At the RPBE//rev-vdW-DF2 level, the reaction Ir(EtCp)(chd)* → Ir(chd)* + (EtCp)* on Ir(111) precovered with 7.4 O per nm² (1.61 nm² cell, chd: 1,3-cyclohexadiene) (remark: only an estimate, as no saddle converged; it binds differently on the clean surface; the clean surface's value is doubtful) shows an energy of the transition state less that on the clean surface, both relative to the gas of 0.30 eV.
At the RPBE//rev-vdW-DF2 level, (CH3)3CNH2* dissociating to CH3C(CH2)(CH3)NH2* + H* on Ru(0001) at 3.1 Me-amd/nm² (1.59 nm² cell, Me-amd: N,N'-dimethylacetamidinate) (remark: it binds differently on the clean surface; the clean surface's cell may differ in width) shows an energy of the transition state less that on the clean surface, both relative to the gas of 2.97 eV.
According to r2SCAN+rVV10//rev-vdW-DF2, the reaction Rh(MeCp)(chd)* → Rh(MeCp)* + chd* on Rh(211) precovered with 7.3 CO per nm² (1.78 nm² cell, chd: 1,3-cyclohexadiene) (remark: the same calculation in rev-vdW-DF2 missed its lab check on clean surfaces' barriers; the saddle has no imaginary mode on a rigid slab; the layer rearranges into a higher form than its reference, and a lower one may exist; the saddle is mainly another motion than the bond's breaking; the slab's lower magnetic state isn't used; the clean surface's value is doubtful; it binds differently on the clean surface) has an energy of the transition state less that on the clean surface, both relative to the gas of 2.22 eV.